Simulation summary

rev-vdW-DF2 with HSE06 band edges predicts that Nb on Ti's site in cubic SrTiO3 (Pm-3m) (with the pure elements as reservoirs) (remark: not checked against measurements) has a defect formation enthalpy with the Fermi energy at midgap of 0.09 eV and a q minimizing the formation energy E$_f$(q) at E$_F$ = E$_g$/2 above the VBM of 1 e.

r2SCAN ΔSCF on r2SCAN+rVV10 geometries gives a surface Ru atom (bonded to 2 H and 9 Ru; level with the adsorbate-free surface's top heavy atom; one of 3 alike) beside reacted (3-aminopropyl)triethoxysilane (turned into C9H24NO3Si (with H from the slab, with no bond to the surface)) on Ru(0001), with a full layer of H in fcc hollows (coverage 0.63 per nm²) (remark: its lab check passed, but had no case like this; other products may be lower) a Ru 3d5/2 binding energy (referenced to the Fermi level, calibrated to one measured line) of 279.71 eV, a Ru 3d5/2 chemical shift referenced to the substrate's own Ru 3d5/2 line of -0.29 eV, a Ru 3d5/2 core-level shift excluding final-state screening, relative to the same line of the substrate of -0.22 eV and a Ru 3d5/2 final-state shift vs. the substrate line of -0.07 eV.